Calculated properties

H-MoSTe on WSe2 (bilayer, AbA BaB, S-Mo-Te bottom to top) (bottom-up stacking notation, uppercase anions, strained into a commensurate 1×1 cell) was studied in rev-vdW-DF2 (remark: not checked against measurements; sensitive to the choice of valence shells), where its interlayer spacing between the facing atomic planes equals 3.081 Å.